DFT results

Within BEEF-vdW on rev-vdW-DF2 geometries, an ordered monolayer of the phosphonic acid C6H7O3P (R-PO(OH)2 → RPO3H* + ½ H2, R = phenyl) on bare Cu(111) (5.21 molecules per nm², 2 per cell) (remark: not checked against measurements) is found to have an energy change per molecule on reaction of the gas with the uncoated surface (negative if energy is released) of -0.39 eV and a work function of the surface without the monolayer of 4.99 eV.